Compound	Space group	System	Theory	Remark	Surface energy [J m-2]
In3Sn(111) slab	Pm-3m	5.4 Å thick film	LDA (VWN)	doubtful: it includes the strain energy of another functional's geometry	0.49